Simulation summary

Compound  Space group  Case  Theory  Result  lab value
LiYS<sub>2</sub>  R-3m, rhombohedral  -  PBE  elastic stiffness c33 73.53 GPa; elastic stiffness c44 19.17 GPa; Voigt-Reuss-Hill Poisson ratio ν<sub>VRH</sub> 0.256; longitudinal wave speed c<sub>L</sub> in a polycrystal 5.154 km/s; S-wave velocity of the polycrystalline material 2.952 km/s; Debye temperature derived from elastic moduli 357.3 K  -
InPO<sub>4</sub>  P3<sub>1</sub>21, trigonal  [1-100], [11-20] shear strain component = +3%  r²SCAN+rVV10  calculated VBM–CBM gap 3.76 eV  unstrained InPO4 (orthorhombic, Cmcm): band gap = 4.5 eV